Computed values

Task: estimate the PBEsol result for Hf2N2Se in P6_3/mmc.
Answer: CBM effective mass 0.42 m_0